clean Si(111) 2×2, adatom/rest-atom reconstructed, Cl atom (bonded to Si of the surface) of reacted SiMe3Cl (split into C3H9Si (on Si) and Cl (on Si)), surface coverage 0.65 nm⁻²; r2SCAN ΔSCF on r2SCAN+rVV10 geometries (remark: its lab check passed, but had no case like this; the real surface's full reconstruction is left out; other products may be lower); Cl 2p3/2 binding energy (referenced to the vacuum level of the adsorbate-free surface, calibrated to one measured line): 203.80 eV
pristine iridium (111) substrate, Cl atom (bonded to W) of intact adsorbed WOCl4, surface coverage 0.98 nm⁻²; RPBE ΔSCF on r2SCAN+rVV10 geometries (remark: its lab check passed, but had no case like this; partly dissociated, with a bond stretched by over 18%; at best metastable, as a reacted form is lower; a charge-transfer final state, so the main line may lie higher); binding energy of the Cl 2p3/2 photoemission line (zero at the Fermi level, calibrated using one measured line): 198.12 eV
fluorinated wurtzite-phase ZnO(10-10) carrying 11.9 F/nm², Cl atom (bonded to 2 Zn of the surface) of reacted BCl3 (split into BCl2 (on O) and Cl (on Zn)), surface coverage 0.75 nm⁻²; PBEsol ΔSCF on r2SCAN+rVV10 geometries (remark: its lab check passed, but had no case like this; the surface is metastable, as it has a lower form; other products may be lower); Cl 2p3/2 binding energy (referenced to the vacuum level of the adsorbate-free surface, calibrated to one measured line): 205.64 eV
(101) facet of SiO2 in the α-cristobalite phase capped with 4.9 OCH3 per nm², Cl atom (in BCl2; bonded to B; one of 2 alike) of reacted BCl3 (split into BCl2 (on O) and CH3Cl (with CH3 from the slab, with no bond to the surface)), surface coverage 0.61 nm⁻²; r2SCAN ΔSCF on r2SCAN+rVV10 geometries (remark: its lab check passed, but had no case like this; other products may be lower); Cl 2p3/2 binding energy (referenced to the vacuum level of the adsorbate-free surface, calibrated to one measured line): 204.79 eV
bare α-Al2O3(0001), Cl atom (bonded to Al of the surface) of the adsorbed product of the step SiCl3* → SiCl2* + Cl* (earlier: Si2Cl6 dissociates at its bond to SiCl3; SiCl3 = trichlorosilyl), coverage 0.73 per nm²; r2SCAN ΔSCF on r2SCAN+rVV10 geometries (remark: its lab check passed, but had no case like this; the product may have lower forms); Cl 2p3/2 binding energy (referenced to the vacuum level of the adsorbate-free surface, calibrated to one measured line): 203.66 eV